Simulation summary

Calculations on one Kr atom in amorphous SiCN:H dielectric whose H atomic fraction is 21% (represented by Si46N32C26H28) (at one cell's lowest site, centred 2.22 Å from the nearest atom of the undisturbed glass, closest contact Kr to H 2.28 Å) with r2SCAN+rVV10 (remark: not checked against measurements; the glass is a bond-switching model) yield a gas insertion energy E_ins (w.r.t. the free gas, negative for binding) of 0.35 eV and a ZPE correction to the solution energy of 0.02 eV.